Computed values

PBE+D3(BJ) gives a neutral Ga-on-Al antisite in InGa2AlAs4 (Pm) (32-atom cell, from the pure elements) (remark: doubtful: it includes the strain energy of another functional's geometry) a defect formation energy of 0.2 eV.